DFT results

Crystal & Space group & System & Theory & Result \\
\hline
1T-rhodium ditelluride & #164 & P_Te, substitution level 1/18 & PBE+D3(BJ) & substitution energy E_sub 0.75 eV \\
WTe2 & Pmn21 & sheet, 2 layers & PBE+D3(BJ) & cleaving energy 0.59 J/m^2 \\
KCd4P3 & R-3m & neutral P-on-Cd antisite (3-fold site), under -3% of biaxial strain in the (0001) plane, 32-atom cell & PBEsol & average outward displacement of the defect's nearest neighbors -0.149 Å; largest displacement magnitude among host-lattice atoms 0.182 Å \\
monoclinic HfSnS4 & #12 & - & PBE+D3(BJ) & volume 22.2 Å^3/atom \\